With hybrid DFT (HSE06), we obtain for the (010) surface of Mo2AsS2 (P21/m) (9.5 Å film) a work function of 4.46 eV.

Calculations on the (11-20) surface of RhAl3 (P63/mmc) (8.5 Å film) with hybrid DFT (HSE06) yield a work function of 4.58 eV.

With optB86b-vdW, we obtain for the (101) surface of CaZn4Al2 (I4/mmm) (12.3 Å film) a work function of 4.50 eV.

With SG4, we obtain for the (010) surface of Ti6MoCo5 (Cmmm) (6.3 Å film) a work function of 4.18 eV.

With HISS, we obtain for a (100) slab of Nb3W4Mo4 (about 14 Å thick (on the ordered crystal's own axes), with Al for the outermost W) a work function of 4.66 eV.

With DFT (PBEsol), we obtain for the (100) surface of PrZnSbO (P4/nmm) (6.1 Å film) a work function of 3.18 eV.

With DFT (r2SCAN), we obtain for the (010) surface of Pu (Fddd) (6.9 Å film) a work function of 3.22 eV.

Calculations on the (100) surface of Au2Ag (Cmcm) (4.1 Å film) with hybrid DFT (HSE06) yield a work function of 4.75 eV.

With hybrid DFT (HSE06), we obtain for the (101) surface of CaCoSb2 (P4/nmm) (7.8 Å film) a work function of 4.62 eV.

Calculations on the (001) surface of Ti2ZnO (Cmcm) (10.3 Å film) with DFT (PBEsol) yield a work function of 3.63 eV.

Calculations on the (100) surface of Y2Rh2Au (P4/mbm) (7.1 Å film) with TM yield a work function of 3.26 eV.

With hybrid DFT (HSE06), we obtain for the (110) surface of Fe2Pt3Ni (P4/mmm) (3.8 Å film) (remark: doubtful: the run may have ended in a false, metastable or unconverged electronic or spin state) a work function of 5.02 eV.

Calculations on the (110) surface of CaYRh2 (P4/mmm) (7.1 Å film) with DFT (PBEsol) yield a work function of 3.67 eV.

Calculations on a (110) slab of CrRuIrGa (about 10 Å thick, with Mo for the outermost Cr) with v2-sregTM yield a work function of 4.81 eV.

With DFT (PBEsol), we obtain for the (100) surface of Ta3Ge2 (P4/mbm) (13.6 Å film) a work function of 4.45 eV.

With DFT (PBEsol), we obtain for the (100) surface of TaMnPt2 (I4/mmm) (7.7 Å film) a work function of 4.66 eV.

Calculations on the (001) surface of SrAgVTe3 (P21/m) (9.4 Å film) with DFT (r2SCAN) yield a work function of 5.06 eV.

With PBEsol+SOC, we obtain for the (100) surface of YCoRuGe2 (I-4m2) (4.0 Å film) a work function of 4.41 eV.

With hybrid DFT (HSE06), we obtain for the (10-10) surface of SrAu2In (P63/mmc) (4.1 Å film) a work function of 3.27 eV.

Calculations on the (100) surface of LaIrAl3 (I4mm) (10.7 Å film) with BLYP yield a work function of 3.48 eV.

With DFT-LDA, we obtain for the (110) surface of InNiBi (F-43m) (6.7 Å film) a work function of 4.42 eV.

With DFT (r2SCAN), we obtain for the (010) surface of Hf2ZrIrAu2Al3 (Amm2) (11.6 Å film) a work function of 3.69 eV.

With MS-B86bl, we obtain for the (110) surface of GaAlBi2 (I-42d) (6.7 Å film) a work function of 4.29 eV.

Calculations on the (10-10) surface of Au2Cu (P-62m) (6.5 Å film) with vdW-DF3-opt1 yield a work function of 5.30 eV.

With DFT (PBEsol), we obtain for a (0001) slab of Pt2In3 (about 11 Å thick, with Sn for the outermost In) a work function of 4.32 eV.

With r2SCAN+SOC, we obtain for the (101) surface of Nb4ZnSi (P4/mcc) (5.9 Å film) a work function of 4.01 eV.

Calculations on the (010) surface of Sc3Mn2PdGe3 (Amm2) (22.5 Å film) with DFT (PBEsol) (remark: not the ground state) yield a work function of 3.54 eV.

With DFT (r2SCAN), we obtain for the (100) surface of SnTe3 (P4/nmm) (4.4 Å film) (remark: doubtful) a work function of 4.04 eV.

Calculations on the (100) surface of HfZrCoAs (P21/m) (9.9 Å film) with hybrid DFT (HSE06) yield a work function of 3.94 eV.

Calculations on the (100) surface of Ti3Ta (Imm2) (8.4 Å film) with SOGGA yield a work function of 3.45 eV.

With r2SCAN+rVV10, we obtain for the (11-20) surface of CoNiCu3 (R3m) (3.7 Å film) a work function of 4.47 eV.

Calculations on the (100) surface of Pt4Pd4Bi (I4/mmm) (12.7 Å film) with HISS yield a work function of 4.77 eV.